First-principles data

| formula | symmetry | system | method | remark | result |
|---|---|---|---|---|---|
| WTeO6 | P2_1 | - | GGA-PBE | doubtful: it includes the strain energy of another functional's geometry | enthalpy of formation -1.44 eV per atom |
| ScTaMo4 | F-43m | - | PET-OMat-S (machine-learned potential) | - | frequency of the lowest Γ-point optical mode (negative values denote imaginary frequencies) 128.0 1/cm |
| Ag2KInF6 | Fm-3m | - | PBE0@PBE | - | calculated bandgap 5.27 eV |
| Cd3Sn2Se2Te3 | I4mm | under 2 GPa pressure | r²SCAN | - | density of states within about 0.2 eV of the Fermi energy 0.172 states/eV per atom |
| SnSiO4 | Cmmm | -4.5% (100) biaxial strain | MACE-MPA-0 (machine-learned potential) | without LO-TO splitting | highest Γ-point phonon frequency 947 1/cm |
| CsLuS2O8 | C2/m | - | MACE-MPA-0+D3(BJ) (machine-learned potential) | without LO-TO splitting | highest Γ-point phonon frequency 1218 1/cm |
| MoFeNi | P3m1 | - | LDA | - | density of states within about 0.2 eV of the Fermi energy 1.281 states/eV per atom; average Fermi velocity 2.807 10⁵ m/s; spin polarization near E_F -29.72 %; highest spin magnetic moment among all atomic sites 2.033 Bohr magnetons |
| CeZn5 | P6/mmm | +1.2% (11-20) biaxial strain | RPBE+D3 | - | highest spin magnetic moment among all atomic sites 0.697 Bohr magnetons |